First-principles data

Formula & Symmetry & Case & Theory & Remark & Result \\
\hline
BaRh2P2 & I4/mmm & r2SCAN structure & LAK + Boltzmann transport with a constant mean free path & not checked against measurements & transverse orbital magnetoresistance Δρ/ρ at Bλ = 100 T nm (averaged over three axes) 0.97 %; transverse orbital magnetoresistance Δρ/ρ at Bλ = 1000 T nm (averaged over three axes) 33 %; orbital Δρ$_∥$/ρ$_0$ averaged over three axes at Bℓ = 100 T·nm 0.38 %; orbital Δρ$_∥$/ρ$_0$ averaged over three axes at Bℓ = 1000 T·nm 12 % \\
third transition state in the aqueous cleavage of the Mo-O bond of MoO2(OH)-OMoO2OH (a cluster model of MoO3) by two HF & - & 3 further explicit waters, etchant at 1 mol/L, its parts already together, a path on which the metal first binds the new group; at this point: H transfer & B3LYP-D4/C-PCM & - & Mo-O bond distance (bond to the leaving group) 2.249 angstrom; imaginary frequency magnitude 722 1/cm \\
Cr-substituted m-phase Hf$_{0.5}$Zr$_{0.5}$O$_2$ (P21/c) with a Cr cation fraction of 12.5% and a compensating O-vacancy fraction of 3.12% & - & stress-free, one quasi-random Hf14Zr14Cr4O62 cell & r2SCAN+rVV10 & not checked against measurements & direction-averaged optical permittivity 4.83 \\
N on O's site in amorphous In-Ga-Zn oxide (In:Ga:Zn = 5:1:3) & - & at an O site originally bonded to Zn at 1.99 Å, In at 2.05 Å, In at 2.09 Å, Fermi level at the conduction band minimum, against ½N2 and ½O2 & HSE & a learned potential made the glass; not checked against measurements, and a related check on crystals missed; one site in one model & energy required to form the defect in charge state +1 5.68 eV; energy required to form the defect in charge state -1 4.65 eV \\
α-quartz silica & - & defect pair of germanium incorporated on the silicon sublattice and fluorine incorporated on the oxygen sublattice, charge 0, spin 1/2, about C1 symmetry, nucleus: F with 1 Si at 1.58 Å, part of the defect, 2.93 Å from the atom with the most spin & DD-PBE0 on HSE06 geometries & - & ¹⁹F isotropic hyperfine interaction A$_{iso}$ 3.44 MHz; b(¹⁹F) in A∥ = a + 2b 1.38 MHz; spin density integrated over the atom's Voronoi cell 0.000 electrons \\
a-InGaZnO$_4$ model prepared by cooling at 270 K/ps & - & Zn atom (bonded to 4 O at 1.89 to 2.03 Å), defect-free, quenched sample 6 & r2SCAN with semicore states & such values missed their lab check; a learned potential made the glass & QCC C_Q for Zn-67 -21.2 MHz \\
amorphous indium gallium zinc oxide with an atomic ratio of In:Ga:Zn = 2:1:2 & - & O atom (bonded to 1 In and 3 Zn; 3.14 Å from the defect) at an O vacancy (charge 0; the missing O was bonded to 2 In and 2 Zn; nearest metals Zn at 1.8 Å, In at 1.9 Å, Zn at 2.2 Å, In at 2.5 Å and In at 2.9 Å) & HSE06 on r2SCAN geometries & such values missed their lab check; a learned potential made the glass; it may ionize in a larger cell & ¹⁷O C_Q -2.09 MHz \\
the reaction CCHCC* → CHC* + C2* on Al/Ir-terminated IrAl(110) & - & - & r2SCAN+rVV10//rev-vdW-DF2 & the same calculation in rev-vdW-DF2 missed its lab check & activation barrier relative to the adsorbed reactant 1.10 eV \\
gaseous V(NH2)2 & - & name: diamidovanadium & ωB97M-V//ωB97X-D3(BJ) & not checked against measurements & vertical IE 7.23 eV; adiabatic ionization potential 6.96 eV \\
reaction AlH3(N(CH3)3)* → AlH2(N(CH3)3)* + H* on Al-terminated θ-CuAl2(001) & - & - & optB88-vdW//rev-vdW-DF2 & this method puts whole depositions too far uphill & surface reaction energy ΔE, each adsorbate in its own cell 0.31 eV \\
fluorite calcium fluoride & - & sodium in an interstitial position & HSE & a lower state may be missing; the carriers may be the host's own; the host's gap may be too narrow; this method missed its lab check & (+/0) level relative to the valence band maximum 9.01 eV; (+/0) level's depth below the conduction band minimum 0.43 eV \\
GaN (wurtzite), Zn content 8.33% and Ti content 8.33% of cation sites & - & (0001) film at -2% biaxial strain, one quasi-random Ga40Zn4Ti4N48 cell & r²SCAN & not checked against measurements & a-axis lattice parameter 3.139 angstrom; c 5.246 angstrom \\
zinc-blende InP & F-43m & Ge on In's site, charge +1 & r²SCAN & - & Ge off-site displacement Δr 0.00 angstrom \\
alumina (Al$_2$O$_3$) & - & Al recoil, corundum structure, bonded to 6 O, 190-atom cell at 0 K, kicked about 3° off [11-20], 29° from pointing at a bonded neighbour, on a line that passes 0.2 Å from the Al atom 4.8 Å ahead, one trajectory after a recoil of 42.8 eV & r2SCAN molecular dynamics & - & E$_{kin}$ of the PKA at 3.22 fs 37.89 eV; E$_{kin}$ of the PKA at 5.19 fs 28.99 eV; E$_{kin}$ of the PKA at 7.32 fs 21.25 eV; E$_{kin}$ of the PKA at 10.71 fs 16.65 eV; E$_{kin}$ of the PKA at 16.81 fs 10.15 eV; E$_{kin}$ of the PKA at 24.56 fs 1.72 eV \\
Cr interstitial within a freestanding 2H-MoS$_2$ monolayer & - & - & HSE & the same atoms are lower as another defect; a hybrid suits the metal reservoir poorly; not checked against measurements & formation energy for charge state q = 0, with μ_Cr from body-centered cubic Cr 4.48 eV \\
rutile-type TiO$_2$–SiO$_2$ superlattice with (001) interfaces & - & 5 and 1 cation planes in turn, stress-free, space group C2/m, the ideal rutile cell's axes a ≤ b & PBEsol on r2SCAN+rVV10 geometries & not checked against measurements & mean Born effective charge Z*$_{aa}$ of O -2.82 e; average Born dynamical charge of O along b -2.82 e; mean oxygen Born dynamical charge along c -3.40 e \\
silicon carbide (SiC) & P6$_3$mc, hexagonal & Si-site Ni at the Si-core 30° partial (Shockley type, basal plane), 4H polytype, Burgers vector 1/3⟨1-100⟩, line along ⟨11-20⟩, glide plane (0001), core structure: glide set, with its core atoms paired along the line, one defect per 12.3 Å of line & HSE06 on r2SCAN geometries & the same calculation in r2SCAN missed its lab check in Si & binding energy to the dislocation (positive = attractive) at a Fermi level 0.72 eV above the VBM 2.33 eV; binding energy to the dislocation (positive = attractive) at a Fermi level 2.96 eV above the VBM 0.85 eV \\
Al(CH3)BrCl adsorbed on Al-terminated γ-TiAl(110) & - & - & rev-vdW-DF2 & - & intra-adsorbate C–H bond length 1.10 angstrom; intra-adsorbate Al–Cl bond length 2.41 angstrom \\
vanadium trialuminide (Al$_3$V) & I4/mmm, tetragonal & D022 structure & PBEsol + defect scattering theory & not checked against measurements; only the initial slope, as a whole at.% may add far less; it's magnetic in only some functionals & dilute-limit defect resistivity per at.% of excess V, compensated by V antisites on the Al 2b sublattice 113 μΩ·cm \\
amorphous indium gallium zinc oxide with an atomic ratio of In:Ga:Zn = 2:1:1 & - & In atom (bonded to 6 O; 2.95 Å from the defect) at interstitial H (charge -1; as a hydroxyl; nearest metals In at 2.6 Å, In at 2.6 Å, Ga at 2.6 Å, In at 3.0 Å and In at 3.1 Å) & HSE06 on r2SCAN geometries & such values missed their lab check, which had only other elements; a learned potential made the glass; it may ionize in a larger cell; metals trap two of the electrons, and in HSE06 such forms are almost never as stable as charge +1; includes a lasting rearrangement of the glass & nuclear quadrupole interaction constant C_Q(¹¹⁵In) -200 MHz \\
SnPdMgLi & F$\bar{4}$3m, cubic & r2SCAN structure & LAK + Boltzmann transport with a constant mean free path & the same calculation in r2SCAN missed its lab check & ordinary R$_H$ at 295 K (low-field limit, negative if electron-like) 2.60 ×10⁻¹⁰ m³/C \\
zinc-blende SiGe & F-43m & Ga on Si's site next to a vacancy of Si, an ordered alloy, net spin 0 μB at charge -1 and 1 μB at charge -2 & DD-r2SCAN + one-dimensional multiphonon theory with HSE06 coupling & the same atoms are lower as another defect; the spin is unsure; the pair isn't bound at some charges; from an extrapolated curve; other routes probably dominate; such values missed their lab check badly, and real capture can be far faster & direct nonradiative multiphonon electron capture cross section at T = 300 K, initial charge state -1 3.2e-20 cm² \\
gaseous [Hf(OEt)4]2 & - & - & PBE0-D3(BJ) & - & molecular dipole moment 0.25 D; HOMO level -7.21 eV; calculated HOMO-LUMO separation 6.96 eV; zero-point energy (ZPE) 1475.6 kJ/mol; entropy at 298 K and standard pressure 1013 J/(mol K); strongest infrared absorption peak, harmonic wavenumber 1211 1/cm \\
bare RuAl(110) & - & etch step SF6(g) → F (on 1 Al) + SF5 (on 2 Ru), where the SF5 is held only through its F, with no bond from its S to the surface (SF6 breaking its S-F bond), 1.00 nm² cell & rev-vdW-DF2//r2SCAN+rVV10 & not checked against measurements; its electronic state is in doubt; r2SCAN+rVV10's magnetism here may be an artefact & E$_a$ from the adsorbed state 0.03 eV; saddle-point energy relative to the separated reactants -0.17 eV; reverse activation energy 2.96 eV; E$_a$,overall (largest rise from any state to a later one) 0.03 eV \\
AlN(10$\bar{1}$0), starting from the clean surface, with 1.1 N per nm² each exchanged for 3 Cl & - & 0.93 nm² cell & r2SCAN+rVV10 & - & change in the vacuum level from the unmodified surface, with potentials aligned deep in the slab 1.39 eV \\
CCHCHCCHC* → CHCCHCHC* + C* on Rh(111) & - & - & harmonic transition-state theory on rev-vdW-DF2 & this method missed its lab check on barriers & log10(k$_f$/s⁻¹) at 200 °C -0.4; log10(k$_f$/s⁻¹) at 300 °C 2.0; log10(k$_f$/s⁻¹) at 400 °C 3.8; log10(k$_{rev}$/s⁻¹) at 300 °C, per site at unit coverages 3.1 \\
AlMe2Cl adsorbed on amorphous Si2N2O with 1.7 NH2, 3.4 OH and 3.4 NH per nm² & - & coverage 0.85 per nm², intact & rev-vdW-DF2//r2SCAN+rVV10 & not checked against measurements; one small patch, and a learned potential made the glass; the surface is metastable, as it has a lower form & adsorption energy relative to ½ [AlMe2Cl]2 -0.79 eV \\
perovskite SrTiO$_3$ with 1 Sr replaced by Ba in a supercell of 4 formula units & - & (110) film at -2% biaxial strain, space group Pmm2, pseudocubic axes a ≤ b, single domain at 0 K and fixed strain & GGA-PBEsol & the same calculation in r2SCAN+rVV10 missed its lab check; functionals disagree over twofold along one direction; functionals disagree on how polar it is; for one orientation of the dopants; the cell is polar, so this may be a frozen ferroelectric's response; omits the quantum motion that keeps real SrTiO3 non-polar & lowest principal static dielectric constant 115; second-largest eigenvalue of the total (electronic + ionic) dielectric tensor 127; static relative permittivity ε$_r$ (maximum principal value) 137 \\
dissociation of adsorbed MoO$_2$Cl$_2$ into adsorbed MoOCl$_2$ and O on Mo(111) & - & - & optB88-vdW//rev-vdW-DF2 & this method puts whole depositions too far uphill & surface reaction energy ΔE, each adsorbate in its own cell -0.18 eV \\
amorphous ternary oxide containing indium and zinc in a mole ratio of 1 to 5 & - & O atom (bonded to 1 In and 3 Zn; 2.59 Å from the defect) at interstitial H (charge -1; as a hydroxyl; nearest metals Zn at 2.3 Å, Zn at 2.4 Å, Zn at 2.4 Å, Zn at 2.5 Å and In at 2.8 Å) & r²SCAN & not checked against measurements; a learned potential made the glass; it may ionize in a larger cell; metals trap two of the electrons, and in HSE06 such forms are almost never as stable as charge +1; without the cell's charged background, about 0.2 eV higher per unit of positive charge; with the core hole its sign may differ & initial-state oxygen 1s core-electron binding energy minus its mean value in the film without defects 0.35 eV; initial-state contribution to the O 1s binding energy shift, referenced to the same atom with no defect present -0.28 eV \\
SiO$_2$ on Si$_{0.5}$Ge$_{0.5}$(001) coherently strained to Si & - & Si dangling bond (backed by two Si and one Ge, a model of the Pb1 centre) near the interface, 1.0 Å into the Si0.5Ge0.5 from interface 1, total charge +1, reaction: Si-H + H in a bond of the channel → bare Si + H2 & HISS & one path at one site in one model; the same calculation in HSE06 missed its lab check & E$_{TS}$ relative to isolated DB⁰ + H$_2$(g) + h⁺ at the Si$_{0.5}$Ge$_{0.5}$ VBM 0.96 eV; E$_{FS}$ relative to isolated DB⁰ + H$_2$(g) + h⁺ at the Si$_{0.5}$Ge$_{0.5}$ VBM 0.26 eV \\
wurtzite Al0.67Sc0.33N with Mg on 2.08% of the cation sites and Ti on 2.08% of the cation sites & - & stress-free, one quasi-random Al30Sc16TiMgN48 cell, lowest unconstrained path found for polarization reversal in 48 formula units & r2SCAN+rVV10 & - & transition-state cell volume normalized per cation site 22.12 Å^3; c/a ratio at the transition state 1.284; calculated energy band gap (at the transition state) 1.87 eV \\